First-principles data

monoclinic HfO2, technetium at the hafnium position, charge -2, spin 1/2, about C1 symmetry, nucleus: O with 3 Hf at 2.08 to 2.23 Å and 1 Tc at 2.27 Å, 2.27 Å from the atom with the most spin; DD-PBE0 on HSE06 geometries; ¹⁷O Fermi contact term -8.69 MHz; ¹⁷O anisotropic hfi parameter (A∥ − a)/2 -2.54 MHz; ¹⁷O NQCC -1.40 MHz; atomic spin population (Voronoi partitioning) 0.012 electrons